rev-vdW-DF2 predicts that PdNiSi2 (Pmc2_1) has a volume of 13 Å³ per atom.
HSE06 predicts that TaCu2Al (Cmmm) has a density of states within about 0.4 eV of the Fermi level of 0.392 states/eV per atom.
HSE06 predicts that Ta5Hg (P4/mmm) has an energy of formation of 0.2 eV per atom.
optB88-vdW predicts that Cd2GeTe4 (I-4) has an energy of formation of -0.2 eV per atom.
MACE-MPA-0 (machine-learned potential) predicts that brownmillerite Sr2In2O5 (Ima2) (biaxially strained by -1.2% in the (100) plane) has an energy relative to the unstrained cell of 2.139 meV/atom and a mean in-plane stress, positive in tension of -1.786 GPa.
PBEsol+DMFT predicts that Zr2Ti3VO2 (Imm2) (-2.4% uniaxial deformation along [010]) has a largest lasting moment of a d shell in the paramagnet of 0.364 μB, a largest instantaneous moment of a d shell of 1.943 μB and a mass enhancement of the quasiparticles of 1.231.
HSE06 gives BaSrSb2O4Cl2 (Amm2) a volume of 20 Å³ per atom.
PBEsol gives Cd4S3O (Cm) a density of 5.207 g/cm³, a mean distance to the nearest neighbour of 2.365 Å, a lattice constant a of 14.66 Å, a lattice constant b of 4.014 Å, a lattice constant c of 6.899 Å and a β of the conventional cell of 118.0 °.
PBEsol predicts that Ag2HfSe3 (Imm2) has a bulk modulus of 53 GPa.
PET-MAD-S 1.6 (machine-learned potential) predicts that Cd2MgSe2Te (P3m1) has a volume of 30 Å³ per atom.
HSE06 gives Ac4N2Se3 (C2/m) (same cell size and shape as Ac4N2S3) a calculated band gap of 2.1 eV.
r²SCAN gives Y2Sc2Ge2N (I4/mmm) a lattice constant a of 4.298 Å, a lattice constant c of 15.13 Å, a density of 5.073 g/cm³ and a mean distance to the nearest neighbour of 2.488 Å.